Computed values

Formula; Space group; Theory; D(EF) [per eV per atom]
Pt₄Ca₂Si₃As; P4̄m2; r2SCAN; 0.42
ordered Mn₃Ga₀.₅Al₀.₅; P4/mmm; r2SCAN; 0.67
BaRhGa4; Pmma; r2SCAN; 0.35
ScTaB4; P6/mmm; r2SCAN; 0.13
L21 SnHfPd₂; -; r2SCAN; 0.38
HfTi2Te; Pnma; r2SCAN; 0.80
W₂Yb₂C₃; C2/m; r2SCAN; 1.03
Zr2TiPd4As4; Pm; r2SCAN; 0.12
PtMgCa; Pnma; r2SCAN; 0.34
Ga₂CoMn; P4/mmm; r2SCAN; 0.40
Ag2Au7Ga2; Immm; r2SCAN; 0.26
Pt₂Pd₆Fe; P4₂/mnm; r2SCAN; 0.73